Q: What does r2SCAN give for Os substituting for Fe in Ta3W2Fe (P4/mmm) (1 in 4)?
A: The energy of substitution is -1.2 eV.